crystal & system & method & remark & lattice thermal conductivity at 300 K with defect scattering from the mass difference only [W m⁻¹ K⁻¹] \\
\hline
4H-silicon carbide & substitutional Ga impurity at the Si site, 4H polytype, hexagonal (h) Si site, charge -1, no free-carrier scattering, 1e20 defects/cm³, averaged over directions & r²SCAN + T-matrix and Boltzmann transport & this method missed its lab check on dopants that give free carriers & 236 \\